1. As₄B₂Ga₃Sb in Cm, constrained to the In₃B₂As₄Sb lattice: DFT-r2SCAN avg. NN distance rNN 2.330 angstrom, ⟨d⟩ from the Ga site to its 4 NNs 2.562 angstrom
2. BaLi₂Si in P6₃/mmc: vdW-DF3-opt2 DOS within ~0.2 eV of EF 0.285 states/eV per atom
3. FeO₆ScTi₂ in R3: DFT-PBEsol magnetic moment 0.30 μ_B/atom
4. ordered BaS₀.₂₅Se₀.₇₅ in Cmmm: DFT (LDA) cell volume per atom 33.5 A^3/atom
5. ordered Cd₀.₇₅Hg₀.₂₅Se in R3m: DFT-r2SCAN cell volume per atom 29.0 A^3/atom
6. CdIn₇ in Fm-3m: DFT-r2SCAN cell volume per atom 25.8 A^3/atom
7. AlNaS₂ in R3m: RPA@r2SCAN ΔEf -1.45 eV/atom
8. Al₂B₃In₂N₇ in Imm2: DFT-PBEsol reciprocal of the direction-averaged inverse hole effective mass 0.689 m0
9. C₁₂H₁₀P₂Te₂ in P1, P = 4 GPa: rVV10 cell volume per atom 11.0 A^3/atom
10. ZrHfCrC in P-6m2: MS0 (remark: doubtful: it includes the strain energy of another functional's geometry) ΔEf -0.02 eV/atom
11. MnCo3Ga2 in P-3m1, +1.2% uniaxial strain along [1-100]: DFT-PBEsol cell volume per atom 11.3 A^3/atom
12. Ca₄Co₃Ir₃Pb₂ in R-3m, biaxial ε∥ = +1%, (0001) plane: SevenNet-0 (machine-learned potential) cell volume per atom 19.5 A^3/atom
13. CrInPt₂ in P4/mmm, biaxial ε∥ = -2.4%, (001) plane: MACE-MPA-0 (machine-learned potential) E_strained − E_unstrained 10.76 meV per atom, average in-plane normal stress (+ tensile, − compressive) -4.742 GPa
14. CsHg4Bi3 in P4/mmm: optB86b-vdW (remark: doubtful) DOS within ~0.2 eV of EF 0.481 states/eV per atom
15. Al4InGaN2 in P-6m2: PET-OMat-S (machine-learned potential) ΔEf -0.33 eV/atom
16. BiP₂SbTe₆ in Cm, biaxial ε∥ = -1.5%, (100) plane: r2SCAN+D3(BJ) E_strained − E_unstrained 3.232 meV per atom, average in-plane normal stress (+ tensile, − compressive) -1.123 GPa
17. Se₅Ta₂ in Pmmn, biaxial ε∥ = -1%, (001) plane: r2SCAN+D3(BJ) cell volume per atom 31.6 A^3/atom
18. BaIn in I4/mmm: DFT-r2SCAN DOS within ~0.4 eV of EF 0.702 states/eV per atom, E − E(P-1) -2.46 meV per atom
19. Fe₂P₄RhRu in Pm: TM (remark: doubtful: it includes the strain energy of another functional's geometry) ΔEf -0.64 eV/atom
20. Mn3SO8 in P2: SevenNet-l3i5 (machine-learned potential) (remark: not the ground state; without LO-TO splitting) highest-frequency Γ mode without LO–TO splitting 795 1/cm
21. NiAuSn8 in C222, -3% biaxial strain in the (001) plane, other dimensions held: DFT-PBEsol DOS within ~0.2 eV of EF 0.368 states/eV per atom, average in-plane normal stress (+ tensile, − compressive) -5.955 GPa
22. Ir₃Ta in R-3m: rev-vdW-DF2 DOS within ~0.4 eV of EF 0.397 states/eV per atom
23. Ga₂Mn₂Y in I4/mmm: DFT (LDA) (remark: not the ground state) cell volume per atom 15.9 A^3/atom
24. Cu₂GeHgSe₂Te₂ in Fmm2: PET-MAD-S 1.6 (machine-learned potential) cell volume per atom 26.0 A^3/atom